First-principles data

formula  symmetry  theory  formation energy per atom [eV/atom]
Nb10Ge6C  P-31m  r2SCAN meta-GGA  -0.61